First-principles data

| Compound | Symmetry | System | Method | ε∞ (scissor-corrected to the HSE06 gap) | Static dielectric constant with the band gap corrected to the HSE06 value |
|---|---|---|---|---|---|
| CuBTe2 | I-42d | carriers: holes | PBEsol, with the gap widened to HSE06's | 10.4 | 10.6 |